First-principles data

PBEsol run on HfNiGe2Si2 (C2, #5), 5 GPa finished: electronic density of states near the Fermi level (within about 0.2 eV) = 0.530 states/eV per atom
LAK run on Sr2LaBiO6 (P4/mmm, #123) (remark: doubtful) finished: electronic density of states near the Fermi level (within about 0.2 eV) = 0.237 states/eV per atom
PBE+D3(BJ) run on MoReS3Se (P3m1), -3% biaxial strain in the (0001) plane finished: electronic density of states near the Fermi level (within about 0.2 eV) = 0.252 states/eV per atom, ΔE vs. the undeformed cell = 21.18 meV per atom, mean in-plane normal stress in the tension-positive convention = -7.356 GPa
r²SCAN run on Ta2W3CN4 (Amm2, #38) finished: electronic density of states near the Fermi level (within about 0.2 eV) = 0.322 states/eV per atom
PBE run on L12 MnNi3 (Pm-3m) finished: electronic density of states near the Fermi level (within about 0.2 eV) = 1.045 states/eV per atom, spin polarisation in the vicinity of the Fermi level = 10.34 %, maximum atom-resolved spin moment = 3.044 Bohr magnetons; vs lab value: ordered moment = 3.18 μB (powder, for Mn, ordered, W = 0.905, neutron diffraction)
PBE run on cobalt aluminide (CoAl) (Pm-3m, #221), at the lattice parameters of IrAl finished: electronic density of states near the Fermi level (within about 0.2 eV) = 0.583 states/eV per atom, ⟨v_F⟩ = 2.713 10⁵ m/s, maximum atom-resolved spin moment = 0.093 Bohr magnetons
PBEsol run on Sr2ZrRuO6 (I4/m, #87), +4.5% (001) biaxial strain finished: electronic density of states near the Fermi level (within about 0.2 eV) = 0.269 states/eV per atom, spin polarisation in the vicinity of the Fermi level = -92.29 %, maximum atom-resolved spin moment = 1.039 Bohr magnetons, ΔE vs. the undeformed cell = 49.22 meV per atom, mean in-plane normal stress in the tension-positive convention = 12.90 GPa
PBE run on YHF (F-43m, #216), 12 GPa finished: electronic density of states near the Fermi level (within about 0.2 eV) = 0.379 states/eV per atom, ⟨v_F⟩ = 4.657 10⁵ m/s